Gd2Au2GaSb (space group P-6m2) | PBE+U | D(E_F): 0.551 states/eV per atom | highest spin magnetic moment among all atomic sites: 6.947 μ_B
InBP2 (space group No. 160), at 1.5 GPa | GGA-PBE | D(E_F): 0.097 states/eV per atom